First-principles data

Within one-shot HSE06 on r²SCAN+rVV10 orbitals and geometries, a free-standing (-111) film of 5 cation layers cut from monoclinic (P21/c) ZrO2 (with 2 × (O replaced by 2 F) on each face per 44 Å² cell) (remark: this method missed its lab check; the k-mesh can miss a band edge) is found to have an IP (bulk VBM, higher-vacuum-level side) of 9.76 eV and an ionization energy from the bulk VBM at the surface with the lower vacuum level of 8.97 eV.
a free-standing Hf0.5Zr0.5O2 slab (parent phase: monoclinic P21/c, orientation: (011), cation layers: 8) (alternating Hf and Zr planes, +1.5% biaxial strain, clean surfaces) was studied in one-shot HSE06 on r²SCAN+rVV10 orbitals and geometries (remark: this method missed its lab check; the k-mesh can miss a band edge), where its IP (bulk VBM, higher-vacuum-level side) equals 6.95 eV and its ionization energy from the bulk VBM at the surface with the lower vacuum level equals 6.91 eV.
Within r²SCAN+rVV10, a free-standing (010) film of 6 cation layers cut from monoclinic (P21/c) HfO2 (with 2 HCl taken up on each face per 26 Å² cell) (remark: the same calculation in HSE06 missed its lab check; sensitive to the arrangement of H; the k-mesh can miss a band edge) is found to have an ionization energy (IE) from the bulk VBM to the mean vacuum level of the two faces of 8.44 eV.